DFT results

r²SCAN+rVV10//rev-vdW-DF2 predicts that the reaction Ru(cymene)(tmm)(g) + 14 (CH3)2NNH2(g) → Ru(s) + 14 CH3NCH2(g) + 14 HCN(g) + 24 H2(g) (cymene: p-cymene, tmm: trimethylenemethane) (remark: this method missed its lab check, putting depositions too far uphill) has an E$_{elec}$(products) − E$_{elec}$(reactants) of 30.47 eV, a ΔG at 200 °C with each gas at 1 bar of -2.16 eV, a ΔG at 300 °C with each gas at 1 bar of -7.51 eV and a ΔG at 400 °C with each gas at 1 bar of -12.94 eV.
RPBE//rev-vdW-DF2 predicts that the reaction Mo(N(CH3)2)4(g) + 3 BH3(g) → Mo(s) + 3 BH2N(CH3)2(g) + HN(CH3)2(g) + H2(g) (remark: this method missed its lab check, putting depositions too far uphill) has an E$_{elec}$(products) − E$_{elec}$(reactants) of -6.60 eV, a ΔG at 200 °C with each gas at 1 bar of -6.90 eV, a ΔG at 300 °C with each gas at 1 bar of -7.01 eV and a ΔG at 400 °C with each gas at 1 bar of -7.11 eV.
optB88-vdW//rev-vdW-DF2 predicts that the reaction Ta(N(CH3)2)5(g) + 49/2 SiH2Cl2(g) → TaSi2(s) + 4 SiHCl3(g) + 37/2 SiCl2(g) + 10 H2(g) + 10 CH4(g) + 5 NH3(g) (remark: this method missed its lab check, putting depositions too far uphill) has an E$_{elec}$(products) − E$_{elec}$(reactants) of 16.26 eV, a ΔG at 200 °C with each gas at 1 bar of 1.24 eV, a ΔG at 300 °C with each gas at 1 bar of -1.85 eV and a ΔG at 400 °C with each gas at 1 bar of -4.91 eV.
optB88-vdW//rev-vdW-DF2 predicts that the reaction Ni(iPr-dad)2(g) + 3 SiH2I2(g) → NiSi2(s) + 2 CH3CN(g) + SiI2(g) + 5 C2H2(g) + 2 HCN(g) + 8 H2(g) + 4 HI(g) (iPr-dad: 1,4-diisopropyl-1,4-diazabutadiene) (remark: this method missed its lab check, putting depositions too far uphill) has an E$_{elec}$(products) − E$_{elec}$(reactants) of 22.39 eV, a ΔG at 200 °C with each gas at 1 bar of 7.28 eV, a ΔG at 300 °C with each gas at 1 bar of 4.66 eV and a ΔG at 400 °C with each gas at 1 bar of 2.02 eV.